Formula; System; Functional; Remark; O 1s binding energy shift in the initial-state approximation, relative to the O mean in the pristine film [eV]; Initial-state contribution to the O 1s binding energy shift, referenced to the same atom with no defect present [eV]
amorphous InGaZnO4; "O atom (bonded to 2 In and 1 Ga; 2.96 Å from the defect) at an O vacancy (charge 0; the missing O was bonded to 2 Ga and 1 Zn; nearest metals Ga at 1.4 Å, Ga at 1.5 Å, Zn at 2.8 Å, In at 2.9 Å and In at 3.4 Å)"; r2SCAN meta-GGA; "not checked against measurements; a learned potential made the glass; includes a lasting rearrangement of the glass; with the core hole its sign may differ"; -0.43; 0.07